As measured, In2S3 (γ, P-3m1) has an optical gap of 1.44 eV (300 K, Sb-doped, absorption). Within LDA, γ-In2S3 (#164) is found to have a computed band gap of 0.3 eV. Within AM05, HfSc2O2 (#71) is found to have a computed band gap of 0.0 eV. Within DD-r2SCANH, LuYF2Cl4 (#5) is found to have a computed band gap of 7.9 eV. Within r2SCAN+SOC, In2ZnCd3 (#123) is found to have a computed band gap of 0.0 eV. Within PBEsol, NaAgMgSnS4 (I-4) is found to have a computed band gap of 1.1 eV. HgSr2O2Cl2 (#12) was studied in B3PW91, where its computed band gap equals 5.3 eV. NiSi2 (#225) (-1% equibiaxial strain in (001)) was studied in PBEsol+DMFT, where its computed band gap equals 0.0 eV. Cr4NbZr (#216) was studied in HSE06, where its computed band gap equals 0.0 eV.